Calculated properties

Q: What does r2SCAN+rVV10 give for tricarbonyl(cycloheptatriene)molybdenum adsorbed on clean (001) surface of C54-TiSi₂ (1.57 nm² supercell) (remark: a lower, reacted state exists; includes a rearrangement of the surface; the adsorbed molecule has a nearly broken bond; the slab has a lower form)?
A: The minimum Mo(molecule)–Si(surface) distance is 2.52 angstrom, the minimum C(molecule)–Ti(surface) distance is 2.24 angstrom, the minimum O(molecule)–Ti(surface) distance is 2.24 angstrom, the maximum Mo-C bond strain in the molecule on adsorption is 79 % and the net charge of the adsorbed molecule by Bader charge analysis is -1.49 e.